According to r2SCAN+rVV10, a freestanding anatase-phase (I41/amd) TiO2 nanosheet with (100) faces and 8 cation layers (4 adsorbed HF per face in a 2×1 cell (72 Å²)) (remark: not checked against measurements; these methods wrongly put other TiO2 phases below rutile) has an energy with respect to bulk rutile (P42/mnm) and gas-phase HF at 0 K of -109.7 meV per cation and a bulk energy of the corresponding polymorph with respect to rutile (P42/mnm) of -4.3 meV per cation.